Computed values

## methylated amorphous SiO$_{2}$ with 2.8 Si-CH$_{3}$/nm² and 1.4 OH/nm² (model of SiOCH), reaction [CO2]H* + RuO4 → [CO2]ORuO2(OH)* at a full inhibitor layer of HCOOH (bound by HCOOH + OH* → CHO2* + H2O; 1.4 per nm²), less one molecule per cell,, 1.45 nm² supercell, gas pressure 10 Pa
transition-state theory on HSE06-D3(BJ)//r2SCAN+rVV10 results
remark: not checked against measurements; one patch of a glass that a learned potential made; the slab may have a lower form; with estimated vibrations
Arrhenius E$_{a}$ of the reaction from the adsorbed state at 250 °C: 0.81 eV
common logarithm of the forward reaction rate coefficient (per second, from the adsorbed state) at 250 °C: 4.1
log10 of the backward rate constant (s⁻¹) at 250 °C: -15.3
base-10 logarithm of the reactive sticking coefficient, 250 °C: -6.2